{"compound": "pristine InP(110)", "system": "reaction SbH3(g) → SbH2* + H* (dissociative adsorption; SbH2 goes to the In atom and H to the P atom) at two bonded surface atoms (bare In and bare P), 1.47 nm² surface cell", "method": "r2SCAN+rVV10", "remark": "not checked against measurements", "adsorption energy before reaction (negative if bound) [eV]": -0.66, "reaction energy (from the separated reactants to the product) [eV]": -1.20}
{"compound": "monoclinic HfO2", "system": "Sc_{Hf}-Nb_{Hf} complex, charge 0, atom: O with 1 Nb at 1.88 Å, 1 Sc at 2.16 Å and 1 Hf at 2.19 Å, 1.9 Å from the defect", "method": "r2SCAN ΔSCF", "remark": "such values missed their lab check", "core-level O 1s binding-energy shift (relative to the same site in the perfect crystal) [eV]": 0.34, "core-level O 1s binding-energy shift (relative to the mean over O's sites in the perfect crystal) [eV]": 0.10, "initial-state part of the O 1s shift (relative to the same site in the perfect crystal) [eV]": 0.68, "final-state (screening) part of the O 1s shift (relative to the same site in the perfect crystal) [eV]": -0.34}
{"compound": "gaseous Ru(MeCp)H", "system": "name: hydrido(methylcyclopentadienyl)ruthenium", "method": "G0W0@ωB97X-D3(BJ)//ωB97X-D3(BJ)", "remark": "not checked against measurements", "binding energy of occupied level 19 (counted from the highest, with levels of like energy grouped) [eV]": 27.1}
{"compound": "gaseous TeEt2", "system": "name: diethyltellurium", "method": "G0W0@ωB97X-D3(BJ)//ωB97X-D3(BJ)", "remark": "not checked against measurements", "binding energy of occupied level 2 (counted from the highest, with levels of like energy grouped) [eV]": 9.9, "binding energy of occupied level 3 (counted from the highest, with levels of like energy grouped) [eV]": 10.7, "binding energy of occupied level 4 (counted from the highest, with levels of like energy grouped) [eV]": 12.9, "binding energy of occupied level 5 (counted from the highest, with levels of like energy grouped) [eV]": 13.4, "binding energy of occupied level 6 (counted from the highest, with levels of like energy grouped) [eV]": 14.5, "binding energy of occupied level 7 (counted from the highest, with levels of like energy grouped) [eV]": 15.4}
{"compound": "β-Si3N4(0001) with 6.0 NH2 and 6.0 NH per nm²", "system": "band of the antisymmetric N-C stretch of CH3 bonded to N (one mode per cell) at the reacting site after the step N-Hf(NH2)(NMe2)2* + NH3 → N-Hf(NH2)2(NMe2)* + HNMe2 (earlier: Hf(NMe2)4 binds at N-H and loses NMe2 as HNMe2, then NH3 replaces the grafted group's NMe2 with NH2, releasing HNMe2), 1.5 nm² cell", "method": "DFT-PBEsol", "remark": "not checked against measurements; another conformer than in r2SCAN+rVV10; the product may have lower forms", "infrared intensity (per cell, field normal to the surface) [km/mol]": 0.1}
{"compound": "reconstructed amorphous InGaZnO4 with OH, plus 3.4 HF per nm²", "system": "recoil ejection of ZnF from the surface, collective kick of the ZnF unit (shared ligands in) along the surface normal, outward, 3 Zn–O and 1 F–Zn bonds to the surface, Zn at −1.29 Å relative to the highest atom, 1.16 nm² cell, 0 K", "method": "r2SCAN+rVV10 on r2SCAN geometries", "remark": "not checked against measurements; a learned potential made the glass", "frozen-atom removal energy (to take neutral ZnF far away with every atom frozen) [eV]": 8.08}
{"compound": "amorphous In-Ga-Zn oxide (In:Ga:Zn = 3:2:1)", "system": "O atom (bonded to 2 In and 2 Zn; 3.25 Å from the defect) at an O vacancy (charge 0; the missing O was bonded to 1 In, 1 Ga and 1 Zn; nearest metals Zn at 1.5 Å, Ga at 1.7 Å, In at 2.5 Å, In at 3.1 Å and Ga at 3.4 Å)", "method": "DFT (r2SCAN)", "remark": "not checked against measurements; a learned potential made the glass; with the core hole its sign may differ", "initial-state O 1s binding-energy shift (relative to its element's mean in the defect-free film) [eV]": -0.35, "initial-state O 1s binding-energy shift (relative to the same atom without the defect) [eV]": -0.04}
{"compound": "α-AlF3(01-12) (CN = 5 site)", "system": "ligand transfer F* + GaCl3 → Cl* + GaFCl2, which hands Cl to a top Al atom (originally bonded to 5 F), surface unit cell of 1.92 nm²", "method": "ωB97M-V//r2SCAN+rVV10", "remark": "not checked against measurements", "energy of the most strongly bound state found (relative to the separated reactants) [eV]": -1.99}
{"compound": "hydroxylated monoclinic ZrO2(001), with 7.5 bridging OH per nm²", "system": "surface O atom (bonded to 2 Zr, and to Ta of the adsorbate; level with the adsorbate-free surface's top heavy atom; one of 2 alike) beside the adsorbed product of the step O-H* + Ta(NMe2)5 → O-Ta(NMe2)4* + HNMe2, coverage 0.93 per nm²", "method": "r2SCAN on r2SCAN+rVV10 geometries", "remark": "the product may have lower forms", "Bader charge of O (ground state) [e]": -1.27, "Bader charge of O (with the core hole, counting its charge) [e]": -0.80, "range of the initial-state O 1s shifts over the like atoms (highest less lowest) [eV]": 0.23}
{"compound": "vapor-phase oxidative addition (OA) step Ir(CH2CHCH2)(CO)3 + HI → IrH(CH2CHCH2)I(CO)3", "method": "ωB97X-D3(BJ)", "remark": "the path may end in a higher isomer of the product", "reaction entropy at 298 K and 1 bar [J/(mol K)]": -136.2, "zero-point contribution to the reaction enthalpy [kJ/mol]": 11.0}
{"compound": "an As vacancy near the interface of HfO2 on In-terminated InAs(001)", "system": "5.0 Å into the InAs from interface 1, the upper cation-terminated (001) face of InAs against HfO2, at a site bonded to 4 In", "method": "hybrid DFT (HSE06)", "remark": "one site in one model", "net spin moment (charge state 0) [μB]": 1, "shortest distance across the vacancy, In-In (charge state 0) [Å]": 3.11, "largest Hirshfeld spin of one atom, on In (charge state 0) [μB]": 0.36}
{"compound": "substitutional Rh on one Al site 5.8 Å below the Al-terminated RuAl(100) surface", "method": "rev-vdW-DF2", "height of Rh above the clean surface's top atoms [Å]": -5.78, "displacement of Rh from the lattice site [Å]": 0.02, "distance from Rh to the nearest Ru [Å]": 2.60, "distance from Rh to the nearest Al [Å]": 2.96, "Bader charge of Rh [e]": -0.25, "largest displacement of a host atom [Å]": 0.05}
{"compound": "glassy As2Se3", "system": "one H2O molecule, at the TS, bottleneck of one cell, d(center–nearest atom) = 2.43 Å in the unperturbed host, guest–host d_min = 2.66 Å for H···Se", "method": "r2SCAN+rVV10", "remark": "a learned potential made the glass; a lower path may be missing", "harmonic wavenumber of the guest with the glass held still (highest mode) [cm-1]": 3770, "harmonic wavenumber of the guest with the glass held still (2nd highest mode) [cm-1]": 3620, "harmonic wavenumber of the guest with the glass held still (3rd highest mode) [cm-1]": 1540, "harmonic wavenumber of the guest with the glass held still (4th highest mode) [cm-1]": 510, "harmonic wavenumber of the guest with the glass held still (5th highest mode) [cm-1]": 340, "harmonic wavenumber of the guest with the glass held still (6th highest mode) [cm-1]": 210}
{"compound": "diamond(001)-2x1, H-covered except at the site", "system": "reaction H(g) + NH2* → NH* + H2(g) (abstraction by a radical) at a surface C atom, H on an adjacent C, 1.01 nm² surface cell", "method": "r2SCAN+rVV10", "zero-point correction to the activation barrier (from the adsorbed state) [eV]": -0.09, "zero-point correction to the transition-state energy (relative to the separated reactants) [eV]": -0.07, "zero-point correction to the adsorption energy before reaction [eV]": 0.02, "zero-point correction to the reaction energy (from the separated reactants to the separated products) [eV]": -0.11}
{"compound": "amorphous In-Ga-Zn-O (In:Ga:Zn = 2:2:1)", "system": "O atom (of a hydroxyl; neighbours In at 2.09 Å (which has 5 O), In at 2.28 Å (6 O); H at 0.977 Å; 0.98 Å from the defect) at interstitial H (charge +1; as a hydroxyl; nearest metals In at 2.4 Å, In at 2.6 Å, Ga at 2.7 Å, In at 3.1 Å and In at 3.3 Å)", "method": "r2SCAN with a full core hole", "remark": "such values missed their lab check; a learned potential made the glass; includes a lasting rearrangement of the glass", "shift of the onset of the O K-edge absorption (relative to the same atom without the defect) [eV]": 1.47, "shift of the centroid of the O K-edge absorption (relative to the same atom without the defect) [eV]": 1.05}
{"compound": "cubic BAs", "system": "Ti_{i}, lowest-energy structure on the migration pathway", "method": "DFT (r2SCAN)", "remark": "not checked against measurements", "isotropic principal value of the elastic dipole (positive if it expands the crystal) (charge +1, Fermi level at the valence band top) [eV]": 15.5}
{"compound": "bare GaN(10-10)", "system": "band of the antisymmetric Ga-N stretch of N bonded to three Ga and Mo (mixed with the Ga-N stretch of N bonded to three Ga and Mo; the 2nd highest in wavenumber of 3 such; one mode per cell) at the reacting site after the step MoO2Cl2 → MoO2Cl* + Cl*, 1.0 nm² cell", "method": "rev-vdW-DF2", "remark": "the product may have lower forms", "mean length of the stretching bonds [Å]": 2.028}
{"compound": "vacancy on the Ga site near the interface of SiO2 on both polar surfaces of GaN", "system": "interface 1: Ga-polar GaN(0001) against SiO2, site 3.3 Å into GaN with 4 N neighbours", "method": "DFT (r2SCAN)", "remark": "one site in one model; a metastable level in HSE06; the defect moves or rebonds away from this site; the same calculation in HSE06 missed its lab check", "transition level above valence band of GaN (+3/0) [eV]": 0.17}
{"compound": "wurtzite ZnO", "space_group": "P6_3mc", "system": "V_{Zn}-Ag_{Zn} complex, charge 0, spin 1/2, about Cs symmetry, nucleus: Zn with 4 O at 1.96 to 1.98 Å, 4.39 Å from the atom with the most spin, mean of 2 alike", "method": "DD-PBE0 on HSE06 geometries", "net spin on the atom (in its Voronoi cell) [electrons]": 0.001}
{"compound": "c-BN", "system": "Sc_{B}", "method": "DFT (r2SCAN)", "Bader charge of the Sc atom (defect charge 0) [e]": 1.76}
{"compound": "Hf", "space_group": "P63/mmc", "system": "Se on Hf's site at the I2 stacking fault on (0001)", "method": "RPBE on r2SCAN geometries", "remark": "not checked against measurements; a lower structure may be missing", "segregation energy (on the site nearest the fault plane, negative if bound) [eV]": -0.515}
{"compound": "isolated Ni adatom on Cu(100) under 1.5% biaxial compressive strain", "method": "transition-state theory on PBEsol with r2SCAN+rVV10's prefactor", "remark": "not checked against measurements; the prefactor is assumed, and may be tenfold off", "rate per path of exchange with a surface atom (25 °C) [s⁻¹]": 0.00014, "rate per path of exchange with a surface atom (100 °C) [s⁻¹]": 0.28, "rate per path of exchange with a surface atom (250 °C) [s⁻¹]": 1600, "rate per path of exchange with a surface atom (400 °C) [s⁻¹]": 190000}
{"compound": "N at the [1-10]-tilt Σ3 (112) coherent twin boundary in body-centered cubic W", "system": "interstitial impurity, 8.13 impurity atoms per nm²", "method": "DFT (r2SCAN)", "shortest N-W distance [Å]": 2.07, "Bader charge of the N solute [e]": -1.64, "expansion normal to the boundary, relative to the clean one [Å]": 0.40}
{"compound": "gaseous Zr(OOH)F3", "method": "ωB97X-D3(BJ)", "dipole moment [D]": 2.40}